Calculated properties

Co3Ni (P4/mmm), (110) surface, 6.9 Å film by vdW-DF-cx => surface energy 3.31 J/m²
wurtzite CuH (10-10) surface, 9.8-Å-thick slab by PET-OMAD-S (machine-learned potential) => surface energy 0.38 J/m²
Fe (Fm-3m), (001) surface, 3.4 Å film by r2SCAN+rVV10 (remark: doubtful: it includes the strain energy of another functional's geometry) => surface energy 3.81 J/m²; vs measured: Fe (Im-3m): mean surface energy 2.1 J/m² (generally measured just below the melting point)
cubic Ag2O (111) surface (Pn-3m, no. 224), 10.9-Å-thick slab by PET-OMat-S+D3(BJ) (machine-learned potential) => surface energy 0.73 J/m²
La2Sb (100) surface (I4/mmm, no. 139), 9.1-Å-thick slab by DFT-PBE (remark: doubtful: it includes the strain energy of another functional's geometry) => surface energy 0.86 J/m²
cuprite (Cu2O), (111)-oriented surface, 7.5-Å-thick slab by SevenNet-0 (machine-learned potential) => surface energy 0.71 J/m²
CsAlBr4 (Pnma), (001) surface, 10.3 Å film by PET-OMAD-S (machine-learned potential) => surface energy 0.03 J/m²
NiPtV (001) surface (C2/c, no. 15), 10.7-Å-thick slab by AM05 (remark: doubtful: it includes the strain energy of another functional's geometry) => surface energy 2.33 J/m²